{"formula": "ZrN", "sg": "Fm-3m", "case": "interstitial B, B takes a site of N and pushes that atom out, under 1 bar each of B2H6 and H2, if no compound forms", "xc": "DFT (r2SCAN)", "remark": "not checked against measurements", "log10 of the boron solubility (atoms per host atom) at 100 °C": -41.1, "log10 of the boron solubility (atoms per host atom) at 400 °C": -20.3, "log10 of the boron solubility (atoms per host atom) at 800 °C": -10.5}